Simulation summary

r2SCAN-D4//ωB97X-D3(BJ) run on gas-phase reaction C6H5NH2 + Si(OCH3)(OSiH3)3 → Si(OH)(OSiH3)3 + C6H5NHCH3, second reactant: a molecular model of a methoxy group; surface modeled: silica (remark: not checked against measurements) finished: activation enthalpy at 298 K relative to the separated reactants on the singlet surface = 242.8 kJ/mol
PBE0-D3(BJ)//ωB97X-D3(BJ) run on gas-phase reaction HN(CH3)2 + Si(NH2)(OSiH3)3 → NH3 + Si(OSiH3)3(N(CH3)2), second reactant: a molecular model of an amino group on oxide; surface modeled: silicon oxynitride (remark: not checked against measurements; part of the path wasn't followed, so the barrier may be higher) finished: activation enthalpy at 298 K relative to the separated reactants on the singlet surface = 76.7 kJ/mol